* isolated Fe atom adsorbed at the B-type ledge of Pd(111) (triangular microfacet geometry): RPBE (remark: the adatom is metastable, as it's lower once it enters or rearranges the surface; the slab's magnetism may be an artefact) ΔE(terrace → step foot) -0.774 eV
* isolated Ni adatom at the A-type step (square microfacet) of Au(111): GGA-PBEsol ΔE(terrace → step foot) -0.960 eV